CCHCHCC on Mo(321); rev-vdW-DF2; Bader charge on the adsorbate (net): -2.34 e; ΔWF on adsorption, 1.11 nm² per adsorbate: -0.09 eV; top harmonic vibrational frequency of the adsorbed species: 3026 cm⁻¹
SiH3(NMe2) adsorbed on Ru(0001), with a full layer of H in fcc hollows, 0.99 intact molecules per nm²; r2SCAN+rVV10; Bader charge on the adsorbate (net, positive for electron loss): 0.30 e; work function change upon adsorption: -1.00 eV
HCl on hydroxylated α-cristobalite SiO$_{2}$(101) with 4.9 Q3 silanols per nm², 0.61 intact molecules per nm²; r2SCAN+rVV10; Bader charge on the adsorbate (net, positive for electron loss): -0.02 e; vacuum-level change caused by the adsorbate: 0.07 eV
H$_{2}$(ads) on I-precovered Rh(111) with an I areal density of 6.0 × 10^14 cm⁻², surface cell area 1.01 nm²; rev-vdW-DF2; Bader charge on the adsorbate (net): 0.03 e; adsorption-induced work function change: -0.13 eV; top harmonic vibrational frequency of the adsorbed species: 2488 cm⁻¹